4H-silicon carbide, initialized in the P63mc phase
functional: MEAM (force field)
energy difference ΔE with respect to the Cm phase: -158.5 meV/atom

Bi2SeTe2 (R3m)
functional: LDA
remark: doubtful: it includes the strain energy of another functional's geometry
energy difference ΔE with respect to the Cm phase: -73.16 meV/atom

wurtzite SiGe
functional: AM05
remark: doubtful: it includes the strain energy of another functional's geometry
energy difference ΔE with respect to the Cm phase: 15.58 meV/atom

B-tantalum pentoxide
functional: GGA-PBEsol
energy difference ΔE with respect to the Cm phase: -36.97 meV/atom

CsCl-type CuZr
functional: SCAN
remark: doubtful: it includes the strain energy of another functional's geometry
energy difference ΔE with respect to the Cm phase: 45.25 meV/atom

CuPt-ordered InGaAs2
functional: PET-MAD-S 1.6 (machine-learned potential)
energy difference ΔE with respect to the Cm phase: 2.12 meV/atom

wurtzite GeC (P63mc)
functional: MACE-MPA-0 (machine-learned potential)
energy difference ΔE with respect to the Cm phase: -287.3 meV/atom

GaAlAs2 (P3m1)
functional: MACE-MPA-0 (machine-learned potential)
energy difference ΔE with respect to the Cm phase: 0.24 meV/atom

SnSi2 (Fm-3m)
functional: PET-OMat-S (machine-learned potential)
energy difference ΔE with respect to the Cm phase: 594.6 meV/atom

CuAu-ordered GaAlN2
functional: SevenNet-0+D3(BJ) (machine-learned potential)
energy difference ΔE with respect to the Cm phase: 5.77 meV/atom

zinc-blende SiSn
functional: GGA-PBEsol
energy difference ΔE with respect to the Cm phase: 17.96 meV/atom

MgZnO2 (R-3m)
functional: LDA
energy difference ΔE with respect to the Cm phase: -7.59 meV/atom

SnGe (P63mc)
functional: GGA-PBE
energy difference ΔE with respect to the Cm phase: -32.46 meV/atom